Compound; Symmetry; Case; Theory; Theoretical band gap [eV]
Cs2CuScCl6; P-3m1; on the lattice of Cs2CuAlCl6; GGA-PBEsol; 1.7